Simulation summary

Formula  System  Functional  Remark  Result
a-In–Ga–Zn–O with cation ratio In:Ga:Zn = 2:3:1  O atom (of a hydroxyl; neighbours Ga at 1.88 Å (which has 5 O), In at 2.21 Å (6 O); H at 0.971 Å; 0.97 Å from the defect) at interstitial H (charge +1; as a hydroxyl; nearest metals Ga at 2.4 Å, In at 2.4 Å, Zn at 2.5 Å, Ga at 2.6 Å and Ga at 2.9 Å), spectral broadening 1 eV, measured ZnO peak used as the energy calibration standard  r2SCAN with half a core hole  not checked against measurements; a learned potential made the glass  O K-edge σ$_{abs}$ at peak 1 of 3 1.48 Mb; absolute height of the 2nd of 3 peaks in the oxygen K-edge absorption spectrum 1.23 Mb; O K-edge NEXAFS cross section at the 3rd of 3 maxima 0.75 Mb
a-In–Ga–Zn–O with cation ratio In:Ga:Zn = 1:2:1  O atom (neighbours Ga at 1.90 Å (which has 5 O), Ga at 1.92 Å (4 O), Zn at 2.08 Å (4 O), Zn at 2.31 Å (4 O)), sample from quench run 8, no defects, structurally rearranged to lower energy, line broadening of 1 eV, absolute energy scale set by the measured peak of ZnO  LAK with a full core hole on r2SCAN geometries  not checked against measurements; a learned potential made the glass  O K-edge σ$_{abs}$ at peak 1 of 2 1.19 Mb; absolute height of the 2nd of 2 peaks in the oxygen K-edge absorption spectrum 1.10 Mb
amorphous Ga-Zn oxide (Ga:Zn = 1:2)  O atom (neighbours Ga at 1.82 Å (which has 4 O), Ga at 1.89 Å (4 O), Ga at 1.91 Å (4 O); 2.5 Å from the defect) at an O vacancy (charge +2; the missing O was bonded to 2 Ga and 2 Zn; nearest metals Zn at 2.1 Å, Ga at 2.2 Å, Ga at 2.5 Å, Zn at 2.6 Å and Zn at 3.1 Å), 1 eV broadening, energy scale calibrated to ZnO's measured peak  r2SCAN with a full core hole  not checked against measurements; a learned potential made the glass; includes a lasting rearrangement of the glass  O K-edge σ$_{abs}$ at peak 1 of 2 1.28 Mb; absolute height of the 2nd of 2 peaks in the oxygen K-edge absorption spectrum 0.56 Mb
amorphous ternary oxide containing gallium and zinc in a mole ratio of 5 to 1  O atom (neighbours Ga at 1.85 Å (which has 5 O), Ga at 1.90 Å (3 O), Zn at 1.97 Å (5 O); 3.24 Å from the defect) at an O vacancy (charge 0; the missing O was bonded to 3 Ga; nearest metals Ga at 1.5 Å, Ga at 1.7 Å, Ga at 2.9 Å, Ga at 3.0 Å and Zn at 3.5 Å), spectral broadening 1 eV, measured ZnO peak used as the energy calibration standard  r2SCAN with half a core hole  not checked against measurements; a learned potential made the glass  O K-edge σ$_{abs}$ at peak 1 of 3 0.85 Mb; absolute height of the 2nd of 3 peaks in the oxygen K-edge absorption spectrum 1.38 Mb; O K-edge NEXAFS cross section at the 3rd of 3 maxima 0.47 Mb